DFT results

Task: estimate the optB88-vdW result for the neutral Ta vacancy in rhombohedral ScTaC₂ (#166) (supercell of 28 atoms).
Answer: N(E) within ~0.4 eV of E_F 0.335 states/eV per atom

Q: What does PBE+U give for a neutral Hg-on-Mn antisite in HgMnO3 (Pm-3m) (40-atom cell) (remark: doubtful)?
A: The N(E) within ~0.4 eV of E_F is 0.445 states/eV per atom and the spin polarization near the Fermi level is 32.10 %.

Q: What does GGA-PBEsol give for an O-for-N substitution in rhombohedral Zr₃CN (#161) (1 out of 6)?
A: The N(E) within ~0.4 eV of E_F is 0.586 states/eV per atom.

Q: What does DFT-LDA give for orthorhombic Hf₂ZrTi₂N₅ (#44)?
A: The N(E) within ~0.4 eV of E_F is 0.352 states/eV per atom.

Q: What does r²SCAN give for a Sn-for-In substitution in tetragonal Pt₈In₂As (#123) (1 out of 8)?
A: The N(E) within ~0.4 eV of E_F is 0.413 states/eV per atom.

Q: What does r²SCAN+SOC give for a Zr-for-La substitution (8-fold site) in hexagonal La₅Sb₃ (#193) (1 out of 20)?
A: The N(E) within ~0.4 eV of E_F is 0.904 states/eV per atom.

Task: estimate the GGA-PBE result for a neutral Ti-on-Hf antisite in HfTiC2 (R-3m) (28-atom cell).
Answer: N(E) within ~0.4 eV of E_F 0.164 states/eV per atom

Q: What does PBE+D3(BJ) give for NbMoSe4 (P-6m2)?
A: The N(E) within ~0.4 eV of E_F is 0.387 states/eV per atom.

Task: estimate the DFT-LDA result for Zr substituting for V (5-fold site) in BiVC2 (P3m1) (25% Zr).
Answer: N(E) within ~0.4 eV of E_F 0.395 states/eV per atom, total spin moment per cell 0.000 μ_B and maximum site-projected spin moment 0.000 μ_B

Task: estimate the WC result for tetragonal WGeSi (#107).
Answer: N(E) within ~0.4 eV of E_F 0.195 states/eV per atom

Q: What does r²SCAN give for tetragonal ZrTi₃NbN₅ (#107)?
A: The N(E) within ~0.4 eV of E_F is 0.401 states/eV per atom.

Q: What does r²SCAN give for a W-for-Ti substitution in B2 TiRu (#221) (with 6.25% tungsten)?
A: The N(E) within ~0.4 eV of E_F is 0.322 states/eV per atom.